Calculated properties

Calculations on rock-salt ThP with DFT-PBEsol yield a shear modulus μ of 57 GPa and a modulus of elasticity in tension of 147 GPa.